Calculations on the initial uptake of (benzene)(1,3-cyclohexadiene)ruthenium with no inhibitor on uncovered Ru(0001) vs. AlN(0001) with fractional coverages of 0.75 for NH2 and 0.25 for NH3 on the outermost Al sites (precursor pressure of 10 Pa) with transition-state theory on optB88-vdW//r2SCAN+rVV10 (no better than guessing on published processes) (remark: r2SCAN+rVV10 missed its lab check on sticking probabilities; first steps on ideal surfaces, not a film's selectivity; the limits are for a further step that takes 1 s or no time; this approach missed its lab check on selectivity; uptake on AlN may be too low; uptake on Ru(0001) may be too high) yield a lower bound on the uptake rate on Ru(0001) relative to that on AlN at 150 °C, as log10 of 24.2 and an upper limit of the common logarithm of the uptake rate on Ru(0001) divided by that on AlN, 150 °C of 26.0.